Calculated properties

1. monoclinic HfO2 (P21/c), Nb on Hf's site next to interstitial N, in its lowest form at each charge: DD-r2SCAN (remark: not checked against measurements) relaxation volume of the defect with charge 0 5.0 Å^3, formation energy sensitivity to equibiaxial tensile strain in the (001) plane for the defect with charge 0, ∂E_form/∂ε 90 meV/%, ∂E_form/∂ε for [100] uniaxial loading with free lateral relaxation, tensile strain positive, charge 0 -27 meV/%
2. β-CSi, Al(Si)-B(Si) associate, lowest-energy configuration for each charge state: DD-r2SCAN (remark: not checked against measurements) defect relaxation volume in charge state -1 at EF = E_VBM -2.4 Å^3, Ω_rel for q = -1 with EF at the conduction-band minimum -2.1 Å^3, minimum dE_f/dε over defect orientations for biaxial tensile strain in the (001) plane, q = -1, EF at the VBM 44 meV/%, largest (most positive) strain derivative of the formation energy among defect orientations, (001) biaxial tension, charge state -1, Fermi level at the valence band maximum 54 meV/%, minimum ∂E_form/∂ε over orientations, uniaxial tension along [110] with lateral relaxation, charge state -1, Fermi level at Ev 8 meV/%, strain coefficient of the formation energy (tension positive) for uniaxial loading along [110] with free lateral relaxation, most positive over orientations, charge -1, Fermi level at EV 50 meV/%
3. Si, Sb(Si)-Te(Si) associate, lowest-energy configuration for each charge state: DD-r2SCAN defect relaxation volume in charge state +1 at EF = E_VBM 24.1 Å^3, Ω_rel for q = +1 with EF at the conduction-band minimum 21.3 Å^3, dE_f/dε_∥ ((001) biaxial strain, tension positive, charge state +1, EF = E_VBM) -188 meV/%, minimum ∂E_form/∂ε over orientations, uniaxial tension along [110] with lateral relaxation, charge state +1, Fermi level at Ev -110 meV/%, strain coefficient of the formation energy (tension positive) for uniaxial loading along [110] with free lateral relaxation, most positive over orientations, charge +1, Fermi level at EV -66 meV/%